Calculated properties

Calculations on MgCd3In2Bi2 (space group Fmmm) with SevenNet-0 (machine-learned potential) (remark: doubtful: it relaxed to a cell whose proportions differ from the given one's by over 8%) yield a formation energy of 0.0 eV/atom.

With LDA, we obtain for TaZrMoP3 (space group R3, rhombohedral) (remark: doubtful: it includes the strain energy of another functional's geometry) a formation energy of -1.0 eV/atom.